MgCdSiSe$_{4}$ (I$\bar{4}$, tetragonal)
functional: G0W0 with the Wannier-Mott model (from r2SCAN)
lowest direct excitonic transition energy from G₀W₀ and the Bethe–Salpeter equation: 3.39 eV